Calculations on Ga$_2$Al$_2$NAs$_2$P [Cm] with DFT-LDA (remark: doubtful: it includes the strain energy of another functional's geometry) yield a ΔH$_{mix}$ relative to Ga$_2$Al$_2$NP$_3$ (Cm) and Ga$_2$Al$_2$NAs$_3$ (Cm) of 20.19 meV per atom.